formula  symmetry  functional  result
monoclinic Br3 Cl1 Tl2 Zn1  P2<sub>1</sub>/m, no. 11  r2SCAN+rVV10  electrons per atom (filled shells, Tl 6s) 2.0; band centre from the valence band top (filled shells, Tl 6s) -3.40 eV; electrons per atom (filled shells, Tl 6p) 0.8; electrons per atom (filled shells, Zn 3d) 10; band centre from the valence band top (filled shells, Zn 3d) -5.74 eV; electrons per atom (filled shells, Br 4p) 5.5
cubic Cl15 Co1 Zr6  Im-3m, no. 229  r2SCAN  electrons per atom (filled shells, Co 3d) 7.7; band centre from the valence band top (filled shells, Co 3d) -2.02 eV; electrons per atom (filled shells, Zr 4d) 2.7; electrons per atom (filled shells, Cl 3p) 5.4; band centre from the valence band top (filled shells, Cl 3p) -4.08 eV
hexagonal Nb1 Te2  P-6m2, no. 187  r2SCAN+rVV10  electrons per atom (filled shells, Nb 4d) 4.3; band centre from the Fermi level (filled shells, Nb 4d) -2.38 eV; electrons per atom (filled shells, Te 5s) 1.8; band centre from the Fermi level (filled shells, Te 5s) -11.18 eV; electrons per atom (filled shells, Te 5p) 4.2; band centre from the Fermi level (filled shells, Te 5p) -2.82 eV
monoclinic In1 S8 Zr5  Cm, no. 8  r2SCAN  electrons per atom (filled shells, In 5s) 1.8; band centre from the Fermi level (filled shells, In 5s) -4.17 eV; electrons per atom (filled shells, In 5p) 0.9; electrons per atom (filled shells, Zr 4d) 2.9; electrons per atom (filled shells, S 3p) 4.6; band centre from the Fermi level (filled shells, S 3p) -4.32 eV